First-principles data

With HSE06 hybrid DFT, we obtain for Ti6Au4InPb (space group I4/mmm) (remark: doubtful: the cells may be in different spin or electronic states, so their differences needn't come from the stated change) an atomic volume of 18 Å³ per atom.
Calculations on Br3F (space group Cmc21) with rVV10 (remark: without LO-TO splitting) yield a highest Γ-point phonon frequency of 377 cm-1.